Computed values

- TiNbO4 (space group I-4m2), +2.4% biaxial strain in the (001) plane, other dimensions held: GGA-PBEsol density of states within about 0.2 eV of the Fermi level 0.594 states/eV per atom, spin polarisation near the Fermi level 62.93 %, largest spin moment on one atom 0.421 μB, energy relative to the unstrained cell 19.41 meV/atom, mean in-plane stress, positive in tension 10.43 GPa
- ordered InP₀.₂₅Sb₀.₇₅ (space group P3m1), at the lattice parameters of In₄AsSb₃: PBE+D3(BJ) density of states within about 0.2 eV of the Fermi level 0.059 states/eV per atom
- Al₃Cu₃Ni₂ (space group P4mm): GGA-PBEsol density of states within about 0.2 eV of the Fermi level 0.402 states/eV per atom
- SnTe₄Zr, nanosheet, -1% equibiaxial in-plane strain: revPBE (remark: doubtful) density of states within about 0.2 eV of the Fermi level 0.336 states/eV per atom